First-principles data

| Formula | Space group | Case | Functional | Atomic volume [Å³/atom] |
|---|---|---|---|---|
| PtO(NO3)2 | P21/c | - | HSE06+D3 | 12 |
| BiGeRuO7 | P21, #4 | - | r2SCAN+rVV10 | 14 |
| FeScGeSe5 | Pmn21, #31 | - | r2SCAN+rVV10 | 24 |
| Ca2Ga2Te5 | Pna21, #33 | non-spin-polarized | DFT-r2SCAN | 33 |
| Sr6LaCuAl4Os4O24 | P1, #1 | - | r2SCAN+U | 11 |
| Au2SbSe3 | P-1, #2 | - | r2SCAN+rVV10 | 28 |
| Ti3PtP2 | P-4m2, #115 | - | r2SCAN+rVV10 | 15 |
| Y3Si6N11 | P4bm | - | DFT-r2SCAN | 12 |
| CaCoC | P42/mmc | - | DFT-r2SCAN | 16 |
| Y2NbS5 | Pnnm, #58 | - | r2SCAN+rVV10 | 20 |
| SbPS4 (antimony thiophosphate) | P-1, #2 | - | r2SCAN+rVV10 | 24 |
| Cu2VO3 | P-3, #147 | - | r2SCAN+U | 10 |